First-principles data

1. marcasite-type RuAs2, (0 1 0) surface plane, 6.2 Å film: DFT-PBE (remark: doubtful: it includes the strain energy of another functional's geometry) γ_surf 1.24 J/m²
2. α-cristobalite SiO2, (1 0 0) surface plane, 10.1 Å film: PW91 (remark: doubtful: it includes the strain energy of another functional's geometry) γ_surf 1.92 J/m²; vs measured: SiO2 (phase not stated): mean surface energy 0.287 J/m² (surface free energy in vacuo)
3. Na4ZrCO6 (C2), (100) surface, 4.7 Å film: PET-MAD-S 1.6+D3(BJ) (machine-learned potential) γ_surf 0.77 J/m²
4. orthorhombic ordered Hf0.5Zr0.5Si (Pmn21, orthorhombic), (1 0 0) surface plane, 5.6 Å film: PET-OMAD-S (machine-learned potential) γ_surf 1.97 J/m²
5. WMo (P21/m), (001) surface, 10.3 Å film: PET-OMAD-S (machine-learned potential) γ_surf 3.60 J/m²
6. PtBiTe (P213), (001) surface, 10.2 Å film: PET-MAD-S 1.6 (machine-learned potential) γ_surf 0.45 J/m²
7. rock-salt ZnO (Fm-3m, cubic), (1 1 0) surface plane, 7.7 Å film: PET-OMat-S (machine-learned potential) γ_surf 1.41 J/m²
8. PbSiGe2 (Cm), (010) surface, 10.5 Å film: DFT-r2SCAN (remark: doubtful: it includes the strain energy of another functional's geometry) γ_surf 0.81 J/m²
9. CsCl-type CoTi, (1 1 0) surface plane, 8.4 Å film: SevenNet-l3i5 (machine-learned potential) γ_surf 1.44 J/m²
10. body-centered cubic Ta, (1 1 0) surface plane, 20.9 Å film: DFT (LDA) (remark: doubtful: it includes the strain energy of another functional's geometry) γ_surf 2.69 J/m²; vs measured: Ta (bcc, Im-3m): mean surface energy 2.8 J/m²
11. MgZnO2 (I41/amd), (001) surface, 6.4 Å film: DFT-PBEsol γ_surf 0.86 J/m²
12. ZrTiN2 (P-6m2), (11-20) surface, 9.1 Å film: PET-MAD-S 1.6 (machine-learned potential) γ_surf 2.57 J/m²
13. hexagonal LiI (P63mc, hexagonal), (10-10) surface plane, 15.8 Å film: PBE+D3(BJ) γ_surf 0.25 J/m²
14. rock-salt AgCl, (0 0 1) surface plane, 13.6 Å film: PET-OMAD-S (machine-learned potential) γ_surf 0.19 J/m²
15. monoclinic ordered Ge0.5Si0.5O2 (C2, monoclinic), (0 0 1) surface plane, 12.7 Å film: DFT-PBE (remark: doubtful: it includes the strain energy of another functional's geometry) γ_surf 1.23 J/m²
16. fcc Ni, (0 0 1) surface plane, 10.5 Å film: DFT (LDA) (remark: doubtful: it includes the strain energy of another functional's geometry) γ_surf 2.82 J/m²; vs measured: Ni (Fm-3m): mean surface energy 2.28 J/m² (crystal-vapor)
17. tetragonal NbTi4N5 (I4/m, tetragonal), (1 0 0) surface plane, 13.5 Å film: PET-MAD-S 1.6 (machine-learned potential) γ_surf 1.81 J/m²
18. tetragonal CoMo (P4/mmm, tetragonal), (1 0 1) surface plane, 8.5 Å film: AM05 (remark: doubtful: it includes the strain energy of another functional's geometry) γ_surf 3.10 J/m²
19. tetragonal NbGeSb (P4/nmm, tetragonal), (1 0 0) surface plane, 7.4 Å film: DFT-PBEsol γ_surf 1.67 J/m²
20. trigonal SiC (P3m1, trigonal), (11-20) surface plane, 7.7 Å film: non-SCC DFTB (tight binding) γ_surf 2.45 J/m²; vs measured: SiC (hexagonal, P63mc): mean surface energy 3 J/m²
21. TaRu2Al (P4/mmm), (110) surface, 4.4 Å film: DFT-PBEsol (remark: doubtful: it includes the strain energy of another functional's geometry) γ_surf 2.69 J/m²
22. orthorhombic PtCoSi2 (Pmc21, orthorhombic), (0 1 0) surface plane, 5.9 Å film: DFT-PBE (remark: doubtful: it includes the strain energy of another functional's geometry) γ_surf 2.15 J/m²
23. HgLiTe (Pnma), (100) surface, 7.8 Å film: DFT-PBEsol (remark: doubtful: the cells may differ in a second way, such as a distortion that only some of them made, so their differences needn't come from the stated change) γ_surf 0.39 J/m²
24. rhombohedral AlNi (R-3m, rhombohedral), (10-10) surface plane, 6.2 Å film: EAM (force field) γ_surf 1.71 J/m²
25. rhombohedral Ta2BP (R-3m, rhombohedral), (11-20) surface plane, 8.3 Å film: DFT-PBE (remark: doubtful: it includes the strain energy of another functional's geometry) γ_surf 2.54 J/m²
26. cubic NiCoBeGe (F-43m, cubic), (1 1 0) surface plane, 5.8 Å film: MACE-MPA-0 (machine-learned potential) γ_surf 1.35 J/m²
27. TiAl2 (Cmmm), (010) surface, 6.0 Å film: DFT-PBEsol γ_surf 1.75 J/m²
28. pseudobrookite Ti2MgO5, (0 0 1) surface plane, 10.1 Å film: WC (remark: doubtful: it includes the strain energy of another functional's geometry) γ_surf 1.37 J/m²
29. orthorhombic In4Cu (Ccce, orthorhombic), (1 1 0) surface plane, 11.0 Å film: r2SCAN+rVV10 (remark: doubtful: it includes the strain energy of another functional's geometry) γ_surf 0.75 J/m²
30. orthorhombic Ta2O5 (Cmmm, orthorhombic), (0 1 0) surface plane, 19.5 Å film: DFT-PBE (remark: doubtful: it includes the strain energy of another functional's geometry) γ_surf 0.54 J/m²
31. trigonal Hg3SeTe2 (P3m1, trigonal), (11-20) surface plane, 6.8 Å film: DFT-PBE (remark: doubtful: it includes the strain energy of another functional's geometry) γ_surf 0.16 J/m²
32. orthorhombic RhRu2 (Cmcm, orthorhombic), (0 0 1) surface plane, 6.4 Å film: optB88-vdW (remark: doubtful: it includes the strain energy of another functional's geometry) γ_surf 2.66 J/m²